First-principles data

We ran optB88-vdW+SOC on FeCl2F6 (R-3) (remark: doubtful: the average over energy may be far from the value at the Fermi level itself, and can even change the other way) and found that its density of states within about 0.2 eV of the Fermi level is 0.558 states/eV per atom. We ran r2SCAN on In2CO (R-3m) (+1.6% biaxial strain in the (0001) plane, other dimensions held) and found that its density of states within about 0.2 eV of the Fermi level is 0.102 states/eV per atom, its energy relative to the unstrained cell is 6.944 meV/atom and its mean in-plane stress, positive in tension is 4.801 GPa. When the ruthenium germanide Ru3Ge (Fm-3m) is calculated with r2SCAN, the density of states within about 0.2 eV of the Fermi level is 0.945 states/eV per atom, the mean Fermi velocity is 2.627 10⁵ m/s, the spin polarisation near the Fermi level is 25.62 % and the largest spin moment on one atom is 1.737 μB. When intermetallic Pd3Mn7 (C2/m) (on the lattice of Pd3Ni7) is calculated with HSE06, the density of states within about 0.2 eV of the Fermi level is 0.282 states/eV per atom, the spin polarisation near the Fermi level is -27.95 % and the largest spin moment on one atom is 3.940 μB. When intermetallic Ta4RuFe3 (P4/mmm) is calculated with HSE06, the density of states within about 0.2 eV of the Fermi level is 0.550 states/eV per atom, the spin polarisation near the Fermi level is 28.60 % and the largest spin moment on one atom is 2.531 μB. When MnAu2Ag6 (P-1) (-2% uniaxial strain along [100]) is calculated with HSE06, the density of states within about 0.2 eV of the Fermi level is 0.253 states/eV per atom, the spin polarisation near the Fermi level is -6.91 % and the largest spin moment on one atom is 4.540 μB. We ran PBEsol+SOC on diiron carbide (I4/mcm) and found that its density of states within about 0.2 eV of the Fermi level is 0.917 states/eV per atom, its largest spin moment on one atom is 1.635 μB and its largest orbital moment on one atom, in size is 0.026 μB. When intermetallic Pt2NiAl3 (P-4m2) (at 16 GPa) is calculated with r2SCAN, the density of states within about 0.2 eV of the Fermi level is 0.439 states/eV per atom. We ran AM05 on hexagonal iron monogermanide (P6/mmm) (+0.8% uniaxial strain along [11-20]) and found that its density of states within about 0.2 eV of the Fermi level is 0.854 states/eV per atom, its spin polarisation near the Fermi level is -59.04 % and its largest spin moment on one atom is 1.386 μB. Measurements on unstrained FeGe (hexagonal, P6/mmm) find an ordered moment of 1.67 μB (for Fe, 4.2 K). We ran r²SCAN+D3(BJ) on 1T-niobium(IV) telluride and found that its density of states within about 0.2 eV of the Fermi level is 0.626 states/eV per atom, its mean Fermi velocity is 4.578 10⁵ m/s and its energy relative to the C2/m structure is 36.75 meV/atom. When Bi2Te3-type indium sesquitelluride (+1.5% uniaxial strain along [11-20]) is calculated with r²SCAN+D3(BJ), the density of states within about 0.2 eV of the Fermi level is 0.223 states/eV per atom, the energy relative to the unstrained cell is 1.256 meV/atom and the uniaxial stress, positive in tension is 0.871 GPa. When IrCuMo4WTa (Pmm2) is calculated with r²SCAN+SOC (remark: doubtful: the average over energy may be far from the value at the Fermi level itself, and can even change the other way), the density of states within about 0.2 eV of the Fermi level is 1.031 states/eV per atom. When the cadmium zirconium oxide CdZr3O (Cmcm) (on the lattice of MgZr3O) is calculated with TM, the density of states within about 0.2 eV of the Fermi level is 0.693 states/eV per atom. When the platinum lead phosphide Pt5PbP (P4/mmm) (+2.4% biaxial strain in the (110) plane) is calculated with rev-vdW-DF2, the density of states within about 0.2 eV of the Fermi level is 0.373 states/eV per atom. We ran PBEsol+SOC on intermetallic WCoNiCu (Pmmm) and found that its density of states within about 0.2 eV of the Fermi level is 1.524 states/eV per atom. When intermetallic YScAu2Pb2 (P3m1) is calculated with HSE06 (remark: doubtful: the average over energy may be far from the value at the Fermi level itself, and can even change the other way), the density of states within about 0.2 eV of the Fermi level is 0.156 states/eV per atom. We ran LDA on Cs3O4F (I4/mmm) (at 4 GPa) and found that its density of states within about 0.2 eV of the Fermi level is 1.212 states/eV per atom. When intermetallic MnCo4Al2Cd (Pmmm) (on the lattice of MnCo4Al2In) is calculated with PBEsol, the density of states within about 0.2 eV of the Fermi level is 0.648 states/eV per atom, the spin polarisation near the Fermi level is 24.18 % and the largest spin moment on one atom is 2.635 μB. When intermetallic ZrNb2Mn (P4/mmm) is calculated with PBEsol, the density of states within about 0.2 eV of the Fermi level is 0.967 states/eV per atom and the mean Fermi velocity is 3.602 10⁵ m/s. We ran LDA on the potassium rhodium fluoride KRhF6 (R-3) (-1% biaxial strain in the (10-10) plane) and found that its density of states within about 0.2 eV of the Fermi level is 0.778 states/eV per atom, its spin polarisation near the Fermi level is -99.42 % and its largest spin moment on one atom is 1.101 μB. We ran LDA on the palladium telluride Pd2Te3 (R-3m) and found that its density of states within about 0.2 eV of the Fermi level is 0.502 states/eV per atom. When intermetallic Pd5Zn3 (Cmmm) (-1.5% biaxial strain in the (010) plane) is calculated with PBEsol, the density of states within about 0.2 eV of the Fermi level is 0.353 states/eV per atom, the energy relative to the unstrained cell is 4.740 meV/atom and the mean in-plane stress, positive in tension is -3.722 GPa. When Ca3Ag4In2 (C2/m) is calculated with PBEsol, the density of states within about 0.2 eV of the Fermi level is 0.569 states/eV per atom. When CrV2WN4 (P-6m2) (-1.5% uniaxial strain along [0001]) is calculated with SOGGA, the density of states within about 0.2 eV of the Fermi level is 0.518 states/eV per atom, the energy relative to the unstrained cell is 5.209 meV/atom and the uniaxial stress, positive in tension is -12.62 GPa.